Computed values

We ran r2SCAN+U on Mn2OF2 in #1 and found that its E_form is -2.5 eV per atom. When RaSrBr4 in #166 is calculated with r2SCAN+rVV10, the E_form is -2.4 eV per atom. When MgCuSn in #189 is calculated with r2SCAN, the E_form is -0.1 eV per atom. When K2SrPuF8 in I-4m2 is calculated with r2SCAN+U, the E_form is -3.8 eV per atom. We ran r2SCAN+U on RbBa2CeBr8 in P2/m and found that its E_form is -2.3 eV per atom. When Y2Pt5Cu5 in #47 is calculated with r2SCAN, the E_form is -0.6 eV per atom. When Bi2Ga2Al2O9 in #55 is calculated with r2SCAN, the E_form is -2.2 eV per atom. We ran r2SCAN+rVV10 on Cs5NpO5 in #12 and found that its E_form is -2.1 eV per atom.